| Formula | Symmetry | System | Theory | Remark | Quadrupole coupling eQVzz/h of ⁹¹Zr [MHz] |
|---|---|---|---|---|---|
| monoclinic ZrO2 | P21/c | Cl on O's site next to a vacancy of O, charge -2, spin 1/2, on the O site with 4 Zr at a mean 2.21 Å and the O site with 3 Zr at a mean 2.09 Å, about C1 symmetry, nucleus: Zr with 6 O at 2.08 to 2.28 Å, 3.28 Å from the atom with the most spin | r2SCAN on HSE06 geometries | not checked against measurements | 19.2 |